DFT results

formula	symmetry	case	method	remark	result
gaseous ZrCl3I⁻	-	doublet, anion of: trichloroiodozirconium	ωB97X-D3(BJ)	-	Hirshfeld charge on the Zr atom 0.31 e; Hirshfeld charge on each Cl atom -0.32 e; Hirshfeld charge on the I atom -0.34 e; Hirshfeld spin population on the Zr atom 0.82; Hirshfeld spin population on each Cl atom 0.04; Hirshfeld spin population on the I atom 0.06
In-doped wurtzite Al0.83Sc0.17N with In on 2.08% of cation sites	-	fully relaxed, single Al39Sc8InN48 SQS	HSE06 on r2SCAN+rVV10 geometries	this method missed its lab check	theoretical band gap (counting any defect levels) 5.1 eV
intermediate of the gas-phase ligand exchange Pt(MeCp)(CH3)3 + AlH(CH3)2 → PtH(MeCp)(CH3)2 + Al(CH3)3	-	singlet state, after bond formation but before bond cleavage	ωB97X-D3(BJ)	-	Al-C distance (bond that the reaction forms) 2.23 Å; Al-C Mayer bond order (bond that the reaction forms) 0.50
gaseous CF3OCF=CF2	-	name: perfluoro(methyl vinyl ether)	ωB97X-D3(BJ)	-	least positive Hirshfeld charge on one F atom -0.06 e; most positive Hirshfeld charge on one F atom -0.04 e; least positive Hirshfeld charge on one C atom 0.07 e; most positive Hirshfeld charge on one C atom 0.29 e; Hirshfeld charge on the O atom -0.14 e
gas-phase dissociative electron attachment e⁻ + RuCpMe(CO)2 → RuCp(CO)2 + CH3⁻	-	-	ωB97M-V//ωB97X-D3(BJ)	not checked against measurements	thermochemical threshold energy at 0 K 2.28 eV
clean Ru(0001)	-	surface Ru atom (bonded to 9 Ru, and to Zn of the adsorbate; level with the adsorbate-free surface's top heavy atom; one of 3 alike) beside the adsorbed product of the step ZnEt2 → ZnEt* + Et*, θ = 0.99 nm⁻²	r2SCAN+rVV10	the product may have lower forms	shortest bond length Ru-Ru 2.58 Å; longest bond length Ru-Ru 2.75 Å; bond length Ru-Zn (to the adsorbate) 2.66 Å
scission of CH3CH(O)CH2NCH* into CH3CH(O)CH2NC* and H* on the (100) face of the δ phase of Ni2Si terminated by Ni (axes b < a < c)	-	-	rev-vdW-DF2	this method missed its lab check	activation barrier from the adsorbed reactant 0.95 eV
an extra Cu atom in amorphous Zr2Al2O7	-	mean over cells' lowest sites	DD-PBE0 on r2SCAN geometries	not checked against measurements; a learned potential made the glass; charge or spin leaves the guest in some cells	transition level above valence band (+1/-1) 4.63 eV
the gas-phase dissociation SnCl3(StBu)⁺ → SnCl3 + StBu⁺ (rearranged)	-	-	ωB97M-V//ωB97X-D3(BJ)	not checked against measurements	dissociation energy at 0 K 0.05 eV
isolated neutral Zr–Hg atom pair	-	lowest state found, a positive value means Hg is the positive end of the dipole	scalar-relativistic r2SCAN	-	dipole moment (0.35 Å apart) -0.90 D; dipole moment (0.4 Å apart) -5.13 D; dipole moment (0.45 Å apart) -1.62 D; dipole moment (0.5 Å apart) -2.23 D; dipole moment (0.6 Å apart) -5.77 D; dipole moment (0.7 Å apart) -5.29 D
gaseous SiO⁻	-	doublet, anion of: silicon monoxide	ωB97X-D3(BJ)	more diffuse functions might bind the anion more	Si-O distance 1.554 Å
amorphous InGaZnO4 of low density (5.53 g/cm³)	-	O atom (bonded to 1 In, 1 Ga and 2 Zn; to 1 In and 3 Zn without the defect; 3.68 Å from the defect) at an O vacancy holding one H (charge -1; as H on metal; the missing O was bonded to 1 Ga and 2 Zn; nearest metals Ga at 1.6 Å, Zn at 2.4 Å, Zn at 2.8 Å, Zn at 3.3 Å and Ga at 3.3 Å)	r²SCAN	such values missed their lab check; a learned potential made the glass; metals trap two of the electrons, and in HSE06 such forms are almost never as stable as charge +1	quadrupole coupling C_Q of ¹⁷O -1.75 MHz; field-gradient asymmetry η 0.49
clean Co(0001)	-	reaction HfCl4 → HfCl3* + Cl* at a full inhibitor layer of (dimethylamino)trimethylsilane (bound by SiMe3(NMe2) → SiC5H14N* + ½ H2; 2.0 per nm²), less one molecule per cell,, simulation cell cross-section 1.47 nm²	optB88-vdW//r2SCAN+rVV10	not checked against measurements	reaction energy (from the separated reactants to the adsorbed products) -2.26 eV
fragmentation of surface-bound W(N(CH3)2)2 into the adsorbates W(N(CH3)2) and N(CH3)2 on the tungsten (110) face	-	-	rev-vdW-DF2	this method puts whole depositions too far uphill	reaction energy (each species adsorbed separately) 0.87 eV
aqueous reaction of NH3 with Si(OH)3–N(SiH3)2 (a molecular model of silicon nitride) to cleave the Si–N linkage	-	1 M etchant, 3 more waters treated explicitly, associative channel	ωB97M-V/SMD//B3LYP-D4	this method missed its lab check; ωB97M-V's Si-N barriers are far below those from measured etch rates	Gibbs energy barrier at 25 °C (largest rise from the reactants or any minimum reached first) 112.0 kJ/mol; log10 of the Eyring rate per bond in s⁻¹ (25 °C, 1 mol/L of etchant) -6.8; log10 of the second-order Eyring rate constant per bond in L mol⁻¹ s⁻¹ (25 °C, dilute limit) -6.8
bixbyite In2O3	Ia-3	Ge on In's site next to N on O's site, charge +3, spin 1/2, on the In site with 6 O at a mean 2.19 Å, about C1 symmetry, nucleus: In with 6 O at 2.11 to 2.33 Å, 3.19 Å from the atom with the most spin	HSE	the isotropic part lacks core polarization	principal ¹¹⁵In hyperfine value (smallest in size) 28.9 MHz; principal ¹¹⁵In hyperfine value (middle in size) 29.3 MHz; principal ¹¹⁵In hyperfine value (largest in size) 46.2 MHz